Q: What does B3LYP-D4/C-PCM with no outer waters give for aqueous [Ru(C3H4N2)2(H2O)4]²⁺ (octahedral, singlet, ligand bound by 2 ring N, protonated at ring N ×2; ligand, in any protonation state: pyrazole)?
A: The ruthenium–ring nitrogen bond length is 2.027 Å, the shortest ruthenium–water bond length is 2.132 Å and the longest Ru–OH2 bond length is 2.182 Å.